Compound	Case	Functional	Remark	Shortest bond length W-W [Å]	Longest bond length W-W [Å]	Bond length W-F (to the adsorbate) [Å]
bare W(110)	surface W atom (bonded to 10 W, and to F of the adsorbate; level with the adsorbate-free surface's top heavy atom; one of 4 alike) beside reacted NF3 (split into N (on W) and 3 × F (on W)), coverage 0.88 per nm²	r2SCAN+rVV10	other products may be lower	2.62	3.21	2.12